At the GGA-PBEsol level, ScCo3Al2 in P4/mmm shows a density of states within about 0.2 eV of the Fermi level of 0.493 states/eV per atom, a shear modulus (Hill average) of 93.76 GPa, a Young's modulus (Hill average) of 237.0 GPa, an elastic constant C11 of 262.7 GPa, an elastic constant C12 of 117.8 GPa and an elastic constant C13 of 115.3 GPa.
At the TM level, Ir10NiAg in I4/mmm shows a density of states within about 0.4 eV of the Fermi level of 1.011 states/eV per atom.
At the r²SCAN+rVV10 level, Mg2MnI6 in C2/m (at the lattice parameters of Mg2CaI6) shows a lowest optical phonon at the zone centre (negative if imaginary) of 42.05 cm⁻¹.
According to rVV10, Sc2GeO4 in R-3m has a density of states within about 0.2 eV of the Fermi level of 0.336 states/eV per atom.
According to SevenNet-l3i5 (machine-learned potential), Cu3As in Pm-3m has a lowest optical phonon at the zone centre (negative if imaginary) of -131.9 cm⁻¹.
At the PET-OMat-S (machine-learned potential) level, Nb2RuNiSn2 in I-42d shows a volume of 19 Å³/atom.
According to r²SCAN+rVV10, Hf2TiPt9 in P-3m1 has a density of states within about 0.4 eV of the Fermi level of 0.414 states/eV per atom.
At the GGA-PBEsol level, SnSi7 in R3m (-1% biaxial strain in the (0001) plane) shows a calculated band gap of 0.0 eV.
According to GGA-PBEsol, 15R-SiC has a static dielectric constant of 11. In the lab, it shows a static permittivity of 9.7 (15R, in the basal plane).
At the PET-MAD-S 1.6+D3(BJ) (machine-learned potential) level, Cs4CuBr3 in Cmmm shows a volume of 47 Å³/atom.
At the r²SCAN level, Ba2LaFeO6 in Fm-3m (remark: not the ground state) shows a formation energy of -2.7 eV/atom.
According to rVV10, TiSeTe in C2/m has a formation energy of -0.9 eV/atom.
At the HSE06 level, BaCa2P2 in P-3m1 ([11-20] axis strained uniaxially by +1.5%) shows a calculated smallest direct gap of 2.288 eV, an energy relative to the unstrained cell of 1.142 meV/atom and a uniaxial stress, positive in tension of 0.826 GPa.
According to GW (G0W0@r²SCAN), Te2As2Se in C2/m has a calculated band gap of 0.8 eV. In experiments on Te2As2Se (amorphous), the optical gap is 1.2 eV (absorption gap extrapolated to 0 K).
At the rMS-RPBEl level, Sr2SbSnP in P21/m (remark: doubtful: it includes the strain energy of another functional's geometry) shows a formation energy of -0.8 eV/atom.
According to LDA, FeIr3 in P4/mmm has a magnetic moment of 0.0 μB/atom.